According to rev-vdW-DF2, N$_2$ adsorbed on (CH$_3$)$_3$CN-precovered Mo(110) with 2.9 (CH$_3$)$_3$CN per nm² (1.75 nm² cell) has a q$_{Bader}$(ads) of -1.46 e, a ΔΦ (after minus before adsorption) of 0.02 eV and a highest-frequency harmonic mode of the adsorbate of 1106 cm⁻¹.
According to PBEsol + Landauer transport, silicon at the (001) twist boundary (Σ5) of fcc iridium (substituting for Ir, 1.35 solute atoms per nm²) (remark: the same calculation in r2SCAN missed its lab check on pure metals' clean boundaries; may not be converged) has an increase in resistance-area product over the clean boundary of 0.029 fΩ m², a RA of 0.630 fΩ m², a mean electron reflectance of 56.3 % and an area-normalised Landauer conductance, G/A of 0.8929 ×10¹⁵ S/m².
At the r2SCAN ΔSCF on r2SCAN+rVV10 geometries level, an N atom (bonded to 2 C and Ti, and to Si of the surface; one of 3 alike) of intact adsorbed Ti(NMe2)4 on bare β-Si3N4(0001) (coverage 0.67 per nm²) (remark: its lab check passed, but had no case like this; the surface is metastable, as it has a lower form; at best metastable, as a reacted form is lower) shows a BE(N 1s) relative to E$_{vac}$ of the surface prior to adsorption (single-line experimental calibration) of 405.29 eV, a N 1s binding energy shift relative to the substrate peak of 2.65 eV, an initial-state part of BE(N 1s) − BE(substrate N 1s) of 2.73 eV and a final-state relaxation term in BE(N 1s) − BE(substrate N 1s) of -0.08 eV.
According to transition-state theory on r2SCAN+rVV10, an isolated Ni atom adsorbed at the B-type ledge of Os(0001) (triangular microfacet geometry) (remark: this method missed its lab check on barriers) has a rate constant k(25 °C) per path for descent of the step by hopping of 21000 s⁻¹, a rate constant k(100 °C) per path for descent of the step by hopping of 870000 s⁻¹, a rate constant k(250 °C) per path for descent of the step by hopping of 6.2e+07 s⁻¹ and a rate constant k(400 °C) per path for descent of the step by hopping of 6.6e+08 s⁻¹.
At the RPBE//r2SCAN+rVV10 level, the etch step (*Ge)2(*SiF)GeF → the surface without it + GeF2(g) (GeF2 leaving, with its neighbour's F; once the site has reacted with 1 F2) on bare p(2×2)-reconstructed Si$_{0.5}$Ge$_{0.5}$(100) with buckled dimers (1.22 nm² cell) (remark: not checked against measurements; one random arrangement of the alloy; other bonds change too) shows a reaction energy (to the separated products, at the best site found) of 3.21 eV.
At the LC-ωPBE level, an As dangling bond (backed by three Ga) near the interface of HfO2 on GaAs(110) (1.2 Å into the GaAs from interface 2, the lower (110) face of GaAs against HfO2, total charge 0, reaction: As• + H2O → As-OH + H) (remark: one path at one site in one model; the released atom ends up bonded, not free; an end point may not be fully relaxed; the end is hardly a minimum; not checked against measurements) shows a final-state energy relative to the isolated neutral dangling bond and gas-phase H$_2$O of 1.90 eV.
According to DFT (r2SCAN), oxygen interstitial (O_i) in a-In-Ga-Zn-O with In:Ga:Zn = 1:2:1 (at a site where it rests at charge 0 as a peroxide ion, with O bonded to Ga at 1.93 Å, Zn at 1.99 Å, and O bonded to Ga at 1.84 Å) (remark: a learned potential made the glass; not checked against measurements, and a related check on crystals missed; a single hole may be bound too weakly; one site in one model) has an effective electron correlation energy (U) of -0.29 eV.
According to r2SCAN + T-matrix and Boltzmann transport, a La-on-B substitution ($\mathrm{La_{B}}$) in zinc-blende boron nitride (charge +2, no free-carrier scattering) (remark: this method missed its lab check on dopants that give free carriers; the defect's scattering is probably a little low) has a κ$_L$ at 300 K with 1 × 10¹⁷ defects/cm³ of 807 W/m-K, a lattice thermal conductivity (LTC) with 1 × 10^18 defects/cm^3 at T = 300 K of 765 W/m-K, a lattice heat conductivity for 1 × 10¹⁹ defects per cubic centimeter at 300 K of 593 W/m-K and a κ$_L$ at 300 K with 1 × 10²⁰ defects/cm³ of 245 W/m-K.